Computed values

Formula, Space group, Functional, Result
TaNbS4, "P-6m2, no. 187", r2SCAN, optical transmission window width above the lowest-energy plasmon 0.58 eV; energy width of the hyperbolic regime 0.50 eV; chroma in the L*a*b* color space 10; L* colour parameter 57; red–green coordinate a* 2; colour coordinate b* -10
Al9O12(NO2)F2, "P-1, no. 2", r²SCAN+rVV10, E_form -3.07 eV/atom